Computed values

With HSEsol, we obtain for tetragonal ZrPd₆Zn in P4/mmm, tetragonal a DOS near E_F (about ±0.4 eV) of 0.395 states/eV per atom.
With PBEsol, we obtain for a Ge_C center in trigonal Sc₂C in P3̄m1, trigonal (5.56% Ge) a DOS near E_F (about ±0.4 eV) of 0.843 states/eV per atom.
Calculations on a Zn_Ti center (site 2 of 2) in tetragonal TiAl₃ in I4/mmm, tetragonal (12.5% Zn) with v2-sregTM yield a DOS near E_F (about ±0.4 eV) of 0.360 states/eV per atom.
With SG4, we obtain for tetragonal Ba₂InO₄(001) surface in I4/mmm, tetragonal (19.8 Å film) a workfunction of 3.9 eV.
With HSE06, we obtain for a Li_Si center in Mn5Si3-type Y₅Si₃ (1 in 12) (remark: doubtful: it includes the strain energy of another functional's geometry) an energy of substitution of 3.1 eV.
With PBEsol, we obtain for monoclinic Ca₄Sn₂S₃O₅ in Pm, monoclinic (remark: doubtful) a m_h* (harmonic average over directions) of 0.778 m_e.
Calculations on orthorhombic MnBiO₄(010) surface in Cmmm, orthorhombic (10.1 Å film) with PBEsol yield a workfunction of 5.7 eV.
Calculations on Si substituting for Pb (2-fold site) in AuPb3 in I-42m (4.17% Si) with HSE06 yield a DOS near E_F (about ±0.4 eV) of 0.422 states/eV per atom.
With rev-vdW-DF2, we obtain for Ca2ZnNAs in P4/mmm a DOS near E_F (about ±0.4 eV) of 0.115 states/eV per atom.
With r2SCAN, we obtain for a Cd_In center in a sheet of InGeS₃ (1 in 8) an energy of substitution of 1.3 eV.
Calculations on hexagonal W₂Ir₃Co₃ in P6̄m2, hexagonal with PET-OMat-S (machine-learned potential) yield a bulk modulus of 297 GPa.
With HISS, we obtain for triclinic Mg₅Rh₄Ga₂(001) surface in P1̄, triclinic (22.4 Å film) a calculated VBM–CBM gap of 0.0 eV.
With PBEsol, we obtain for monoclinic Pt₁₆BiSb in C2/m, monoclinic a mean bond length at the Sb site for 12-fold coordination of 2.812 Å and a mean bond length at the Bi site for 12-fold coordination of 2.852 Å.
Calculations on Zr2PtNi2 in P4/mbm with LDA yield a DOS near E_F (about ±0.2 eV) of 0.700 states/eV per atom.
With HSE06, we obtain for the (110) surface of Zr5RhZn4 in P4/mmm (4.7 Å film) a workfunction of 3.9 eV.
Calculations on a Co_Ge center in alpha-GeTe (1 in 16) with AM05 (remark: doubtful: it includes the strain energy of another functional's geometry) yield an energy of substitution of 1.9 eV.